First-principles data

* bare (111)-oriented copper surface, F atom (bonded to Al, and to Cu of the surface) of intact adsorbed AlMe2F, coverage 1.14 per nm²: r²SCAN+rVV10 bond length F-Al 1.73 Å, bond length F-Cu (to the surface) 2.17 Å, height above the adsorbate-free surface's top heavy atom 2.2 Å